Computed values

B2 CoFe(110) (8.0 Å thick film) was studied in DFT (PBEsol) (remark: doubtful: it includes the strain energy of another functional's geometry), where its surface energy equals 2.62 J/m². Within DFT (r2SCAN), a neutral O vacancy (site 2 of 2) in SiO2 (Fddd) (36-atom cell) is found to have a mean outward shift of the defect site's first shell of neighbours of -0.277 Å and a largest shift of a host atom of 0.279 Å. Within PET-MAD-S 1.6 (machine-learned potential), InBNAs (R3m, No. 160) is found to have a volume of 14.9 Å³ per atom. Within DFT-LDA, the (010) surface of TiSi (Cmmm) (12.3 Å film) is found to have a work function of 3.85 eV. Sn substituting for Sb in Ga3SbS4 (I4/mmm) (1 in 4) was studied in LAK, where its density of states within about 0.4 eV of the Fermi level equals 0.368 states/eV per atom. Within DFT (r2SCAN), Ru₄CoNiAl₆(010) (Cmmm, No. 65) (12.4 Å thick film) (remark: doubtful: it includes the strain energy of another functional's geometry) is found to have a surface energy of 2.40 J/m². The (110) surface of NbWCr2N2 (P4mm) (8.5 Å film) was studied in MACE-MPA-0 (machine-learned potential), where its surface energy equals 1.69 J/m². Within SevenNet-l3i5+D3(BJ) (machine-learned potential), Li₂TaNbO₆ (R-3, No. 148) is found to have a formation energy of -2.61 eV per atom. PdRu₃(111) (Pm-3m, No. 221) (17.5 Å thick film) was studied in DFT (PBEsol), where its work function equals 5.16 eV. RhCo(11-20) (P-6m2, No. 187) (5.2 Å thick film) was studied in DFT (PBEsol), where its surface energy equals 2.76 J/m². The (0001) surface of C40 VSi2 (P6422) (8.5 Å film) was studied in DFT (r2SCAN), where its density of states within about 0.2 eV of the Fermi level equals 0.373 states/eV per atom, its spin polarisation near the Fermi level equals -12.84 % and its largest spin moment on one atom equals 1.409 μB. Within GFN1-xTB (tight binding), CoIrNi₂Si₈ (C2/m, No. 12) (remark: doubtful: it relaxed to a cell whose proportions differ from the given one's by over 8%) is found to have a volume of 15.0 Å³ per atom. rock-salt YN(001) (Fm-3m, No. 225) (7.3 Å thick film) was studied in SCAN, where its ionization potential equals 3.29 eV. ScInO₃(11-20) (R3c, No. 161) (8.0 Å thick film) was studied in DFT-LDA, where its ionization potential equals 6.76 eV. Within hybrid DFT (HSE06), a neutral H interstitial in zinc-blende GaAs (calculated in a cell of 32 atoms) is found to have a calculated gap between filled and empty levels of 0.000 eV. Within rigid-ion Morse (force field), the (100) surface of Mg5ZnO6 (C2/m) (4.5 Å film) is found to have a surface energy of 2.04 J/m². A neutral Si vacancy defect (next to 1 Mo, 6 Si, 4 Ti and 1 W) in Ti₂WMoSi₄ (Pmm2, No. 25) (calculated in a cell of 32 atoms) was studied in DFT (PBEsol), where its mean outward shift of the defect site's first shell of neighbours equals -0.102 Å and its largest shift of a host atom equals 0.583 Å. Within DFT (PBE), a neutral Ti vacancy defect in ordered Hf₀.₇₅Ti₀.₂₅N (I4/mmm, No. 139) (calculated in a cell of 32 atoms) is found to have a mean outward shift of the defect site's first shell of neighbours of 0.091 Å and a largest shift of a host atom of 0.096 Å. Within DFT-LDA, Li8BC7 (Fmm2) (close pair) is found to have a net spin moment of the cell of 2 μB and a largest spin moment on one atom of 0.183 μB. Within DFT (r2SCAN), TiGeO₄ (Cmmm, No. 65) is found to have a volume of 9.9 Å³ per atom. Within DFT (PBE), Ru₃Ga₄(001) (C2/m, No. 12) (14.3 Å thick film) is found to have a density of states within about 0.2 eV of the Fermi level of 0.812 states/eV per atom. Within DFT-LDA, a (0001)-cut slab of FeCo₂ (~12 Å thick ({111} of the parent cubic lattice)) is found to have a density of states within about 0.2 eV of the Fermi level of 1.384 states/eV per atom, a spin polarisation near the Fermi level of -58.27 % and a largest spin moment on one atom of 2.346 μB. The (110) surface of zinc-blende BP (F-43m) (6.4 Å film) was studied in PET-MAD-S 1.6 (machine-learned potential), where its surface energy equals 2.11 J/m². ordered Ga₀.₅Al₀.₅P(110) (I-42d, No. 122) (3.9 Å thick film) was studied in DFT (PBEsol), where its surface energy equals 0.76 J/m².